Simulation summary

Q: What does DFT (r2SCAN) give for HfMnRh₂ (Fm3̄m)?
A: The permittivity at 633 nm (ε1) is 3.8 and the permittivity at 633 nm (ε2) is 16.

Q: What does DFT (r2SCAN) give for La₆RhGe₂ (P6̄2m)?
A: The mean Bader basin volume (La) is 26.5 Å³, the mean Bader basin volume (Rh) is 31.7 Å³ and the mean Bader basin volume (Ge) is 33.8 Å³.